DFT results

compound, system, functional, net charge of the adsorbed species by Bader analysis [e], change in surface work function after adsorption [eV], highest harmonic vibrational frequency of the adsorbate [cm⁻¹]
HCO on F-precovered Ru(0001) (11.8 F/nm²), 1.02 nm² surface supercell, rev-vdW-DF2, -0.02, -0.31, 2931